Calculations on Sr2Ca4TeSeS4 (space group No. 5) with DFT (PBEsol) yield a Γ-point frequency of the computational cell's topmost phonon branch of 244.9 cm^-1, a ΔH_mix relative to Sr2Ca4TeSe5 (C2) and Sr2Ca4TeS5 (C2) of 3.608 meV/atom and a m_h* (harmonic average over directions) of 0.447 m_e.

Calculations on In6PSb3As2 (space group No. 5) with DFT (r2SCAN) yield a Γ-point frequency of the computational cell's topmost phonon branch of 294.2 cm^-1 and a ΔH_mix relative to In6PAs5 (C222) and In6PSb5 (C222) of 9.159 meV/atom.

With rVV10, we obtain for CdI2-type hafnium diselenide a Γ-point frequency of the computational cell's topmost phonon branch of 206.4 cm^-1.

Calculations on CaZrGeO5 (space group No. 15) with SevenNet-0 (machine-learned potential) yield a Γ-point frequency of the computational cell's topmost phonon branch of 809.4 cm^-1.

Calculations on BaSrTiTe4 (space group No. 11) with PBE0+SOC yield a Γ-point frequency of the computational cell's topmost phonon branch of 321.6 cm^-1.

With DFT (PBEsol), we obtain for stannite Ag2CdSnS4 a Γ-point frequency of the computational cell's topmost phonon branch of 328.4 cm^-1.

Calculations on Ba2SnS3 (space group No. 15) with PET-OMAD-S (machine-learned potential) yield a Γ-point frequency of the computational cell's topmost phonon branch of 223.4 cm^-1.

With DFT (r2SCAN), we obtain for Rb2PdCdHgCl8 (space group No. 8) a Γ-point frequency of the computational cell's topmost phonon branch of 331.6 cm^-1.